Calculations on LiZnC (P-3m1) with DFT (r2SCAN) yield an E$_{f}$ of -0.07 eV/atom.
With r2SCAN+rVV10, we obtain for CuCs$_{3}$Si$_{2}$Te$_{2}$S$_{4}$ (No. 15) an E$_{f}$ of -0.94 eV/atom.
Calculations on Na2MgSi (P63/mmc) with DFT (r2SCAN) yield an E$_{f}$ of -0.09 eV/atom.
With DFT (r2SCAN), we obtain for IrGa$_{8}$Sc$_{6}$Bi$_{9}$O$_{36}$ (No. 3) an E$_{f}$ of -2.13 eV/atom.
Calculations on Pt$_{2}$LaB$_{2}$C (No. 139) with DFT (r2SCAN) yield an E$_{f}$ of -0.72 eV/atom.
Calculations on Sc4SiTe3 (P2/c) with DFT (r2SCAN) yield an E$_{f}$ of -1.24 eV/atom.
With r2SCAN+U+rVV10, we obtain for Co$_{2}$TcO$_{7}$H$_{3}$ (No. 148) an E$_{f}$ of -1.31 eV/atom.
Calculations on the calcium manganese zinc arsenide Ca$_{7}$Mn$_{16}$ZnAs$_{16}$ (No. 8) with DFT (r2SCAN) yield an E$_{f}$ of -0.83 eV/atom.